First-principles data

r2SCAN+D3(BJ) gives GaAlSeS in P3m1 a lattice constant a of 3.667 Å, a lattice constant c of 7.931 Å, a density of 3.735 g/cm³, a mean distance to the nearest neighbour of 2.383 Å, a shortest distance from Se to its first shell of neighbours of 2.439 Å and a longest distance from Se to its first shell of neighbours of 2.439 Å.
r²SCAN predicts that MgTiSiO5 in Cc has a lattice constant a of 6.817 Å, a lattice constant b of 8.140 Å, a lattice constant c of 7.073 Å, a density of 3.369 g/cm³, a mean distance to the nearest neighbour of 1.727 Å and a β of the conventional cell of 115.1 °.
r2SCAN+D3(BJ) predicts that Bi3AsSe3Te3 in R3m has a lattice constant a of 4.180 Å, a lattice constant c of 59.74 Å, a density of 7.282 g/cm³ and a mean distance to the nearest neighbour of 2.927 Å.
r²SCAN predicts that Hf2Zr2CN in Cmmm has a lattice constant a of 7.582 Å, a lattice constant b of 7.711 Å, a lattice constant c of 3.329 Å, a density of 9.649 g/cm³ and a mean distance to the nearest neighbour of 2.261 Å.
r2SCAN+D3(BJ) predicts that γ-InSe in R3m has a lattice constant a of 4.023 Å, a lattice constant c of 25.32 Å, a density of 5.441 g/cm³, a mean distance to the nearest neighbour of 2.644 Å and a shortest distance from In to another atom of 2.644 Å. Measurements on InSe (R3m) find a = 4.002, c = 24.961 Å (γ, single crystal) and a density of 5.53 g/cm³ (rhombohedral).
r²SCAN gives WCo in Pmma (-0.75% equibiaxial strain in (001)) a lattice constant a of 4.231 Å, a lattice constant b of 2.621 Å, a lattice constant c of 4.579 Å, a density of 15.88 g/cm³, a mean distance to the nearest neighbour of 2.573 Å and a shortest distance from W to its first shell of neighbours of 2.573 Å.
r²SCAN gives ordered Sn0.5Si0.125Ge0.375 in Cm (+0.5% axial strain in the [001] direction) a lattice constant a of 16.03 Å, a lattice constant b of 4.294 Å, a lattice constant c of 7.470 Å, a density of 5.261 g/cm³, a mean distance to the nearest neighbour of 2.542 Å and a shortest distance from Sn to its first shell of neighbours of 2.619 Å.
r²SCAN gives titanite-type CaGe2O5 in C2/c (-3% axial strain in the [010] direction) a lattice constant a of 6.623 Å, a lattice constant b of 8.524 Å, a lattice constant c of 6.953 Å, a density of 4.891 g/cm³, a mean distance to the nearest neighbour of 1.829 Å and a shortest distance from Ge to its first shell of neighbours of 1.745 Å. Experiment gives unstrained CaGe2O5 (phase not stated) a density of 4.86 g/cm³.